Computed values

crystal, space group, theory, total magnetic moment per atom [Bohr magnetons per atom]
Ba3In2O4Y, P-421m, r²SCAN, 0.00
C15CaSrTh2Y8, P2/m, PBEsol, 0.00
Co4HfSi2, P42/mnm, r²SCAN, 0.78
O9Sr8, P4/mmm, r²SCAN, 0.00
LiAc2AgO4, P4/mmm, r2SCANh, 0.00
CoCu21Ge3, Cmcm, r²SCAN, 0.00
CaGa2N2, R-3m, r²SCAN, 0.00
Cs2Cd3S4, Ibam, r²SCAN, 0.00